{"formula": "TaCl3", "sg": "C2/m", "xc": "revPBE+D3", "Ta spin moment [μ_B]": 0.00}